Calculated properties

Within transition-state theory on r²SCAN+rVV10 (no better than guessing on published processes), the initial uptake of MoCl5 after the inhibitor pyrrole (100 Pa; a full layer wherever it stays) on bare W(110) against amorphous Si3N4 having 4.3 NH2 and 4.3 NH sites per nm² (at 10 Pa precursor) (remark: this method missed its lab check on sticking probabilities; first steps on ideal surfaces, not a film's selectivity; one patch of a glass that a learned potential made; the slab has a lower form; this approach missed its lab check on selectivity; uptake on Si3N4 is rough; uptake on W(110) is rough) is found to have a decadic logarithm of the uptake rate ratio r(W(110))/r(Si3N4) at 250 °C of 0.0, a decadic logarithm of the uptake rate ratio r(W(110))/r(Si3N4) at 400 °C of 0.1 and a decadic logarithm of the uptake rate ratio r(W(110))/r(Si3N4) at 550 °C of 0.5.